| Formula | Symmetry | Case | Method | Result |
|---|---|---|---|---|
| hexagonal Pd2AgCu2In | P-6m2 | under 4 GPa pressure | r2SCAN meta-GGA | cell length a 4.336 Å; c-axis length 5.454 Å; ρ 10.52 g cm⁻³; average nearest-neighbor distance ⟨d_NN⟩ 2.578 Å; min. In–1NN distance 2.504 Å; maximum distance from In to its first-shell neighbors 2.851 Å |
| oxide argyrodite Li6PO5Br | - | - | DFT (PBEsol) | isotropic shear modulus μ (Hill approximation) 34.25 GPa; E_Hill 87.14 GPa; c11 105.0 GPa; c12 43.14 GPa; c44 36.64 GPa |